Simulation summary

compound; space group; theory; result
CaLaBiTe; R3m; r2SCAN+rVV10; "average atomic basin volume of calcium from Bader analysis 15.4 Å^3; average atomic basin volume of lanthanum from Bader analysis 24.5 Å^3; average atomic basin volume of bismuth from Bader analysis 49.8 Å^3; average atomic basin volume of tellurium from Bader analysis 48.5 Å^3"
Y3MgIr2PdZn2; Amm2; r²SCAN; "average atomic basin volume of yttrium from Bader analysis 15.1 Å^3; average atomic basin volume of magnesium from Bader analysis 6.9 Å^3; average atomic basin volume of iridium from Bader analysis 31.2 Å^3; average atomic basin volume of palladium from Bader analysis 27.4 Å^3; average atomic basin volume of zinc from Bader analysis 17.1 Å^3"
Tl4H4Te2O10·10H2O; P-1; r2SCAN+rVV10; "average atomic basin volume of thallium from Bader analysis 29.8 Å^3; average atomic basin volume of hydrogen from Bader analysis 1.7 Å^3; average atomic basin volume of tellurium from Bader analysis 8.7 Å^3; average atomic basin volume of oxygen from Bader analysis 16.4 Å^3"
Cs4PtP2; R-3m; r2SCAN+rVV10; "average atomic basin volume of cesium from Bader analysis 40.6 Å^3; average atomic basin volume of platinum from Bader analysis 33.1 Å^3; average atomic basin volume of phosphorus from Bader analysis 40.9 Å^3"
C18H12N2O2Pt; P2_1/c; r2SCAN+rVV10; "average atomic basin volume of nitrogen from Bader analysis 11.2 Å^3; average atomic basin volume of hydrogen from Bader analysis 6.6 Å^3; average atomic basin volume of platinum from Bader analysis 19.8 Å^3; average atomic basin volume of carbon from Bader analysis 10.2 Å^3; average atomic basin volume of oxygen from Bader analysis 14.5 Å^3"
ScCu5In7; Imm2; r²SCAN; "average atomic basin volume of scandium from Bader analysis 13.8 Å^3; average atomic basin volume of copper from Bader analysis 14.8 Å^3; average atomic basin volume of indium from Bader analysis 21.3 Å^3"
Y2ZnSi; P2_1/m; r²SCAN; "average atomic basin volume of yttrium from Bader analysis 17.6 Å^3; average atomic basin volume of zinc from Bader analysis 26.2 Å^3; average atomic basin volume of silicon from Bader analysis 30.1 Å^3"
La2CoSe; Cmcm; r2SCAN+rVV10; "average atomic basin volume of lanthanum from Bader analysis 25.9 Å^3; average atomic basin volume of cobalt from Bader analysis 25.3 Å^3; average atomic basin volume of selenium from Bader analysis 32.1 Å^3"